DFT results

IrMn₃N in P6₃/mmc
functional: r²SCAN
formation energy: -0.33 eV atom⁻¹

Sr2AuBi in Fm-3m
functional: r2SCAN+rVV10
average volume per atom: 30.9 Å^3/atom

BaAlF5 in P212121
functional: HSE06
formation energy: -3.92 eV atom⁻¹

Tl₄CsI₅ in Cmcm
functional: r2SCAN+rVV10
shear modulus G: 7 GPa
E: 19 GPa

Zn₃Co₃Zr₃H₂ in P6̄2m
functional: r²SCAN
maximum atomic magnetic moment μ_max: 1.24 Bohr magnetons
saturation magnetisation μ_0M_s: 0.00 T
absolute value of the spin polarization at E_F: 0.0 %
min(E_non-FM) − E_FM: -28 meV per magnetic atom

BaNdCr2O6 in P4/mmm
functional: PBE
ΔE vs. competing phases: 56 meV per atom
density of states at the Fermi level: 0.34 per eV per atom

Y4Pt3Zn in Imm2
functional: r²SCAN
average volume per atom: 22.6 Å^3/atom

HgCs₂SiTe₄ in I4̄2m
functional: HSE06
calculated bandgap: 1.65 eV

Sc₂CuRbSe₄ in Cmcm
functional: r2SCAN+rVV10
D_calc: 4.92 g/cc
ΔE vs. competing phases: 28 meV per atom
E_coh: 4.60 eV atom⁻¹

WHgBa₂O₆ in Fm3̄m
functional: HSE06
calculated minimum direct band gap: 4.39 eV

Ir₄Ca₃Ge₄ in I4̄3m
functional: r²SCAN
D_calc: 8.99 g/cc
ΔE vs. competing phases: -15 meV per atom
E_coh: 5.32 eV atom⁻¹
density of states at the Fermi level: 0.59 per eV per atom

MoNaCs₂F₆ in P6̄m2
functional: r²SCAN
magnetization M: 0.00 μB/atom